Computed values

Crystal, Space group, Case, Method, Remark, Hole eff. mass (directional harmonic avg.) [m_e]
Ca3WO6, P21/c, -, DFT-r2SCAN, doubtful, 4.002
Ba3Hf2S7, I4/mmm, -, DFT-r2SCAN, -, 0.816
Hg₃AsCl₃, "Pm, no. 6", -, DFT (LDA), -, 0.102
C₅FeS₅, "C2/c, no. 15", under 4 GPa, DFT (LDA), -, 1.175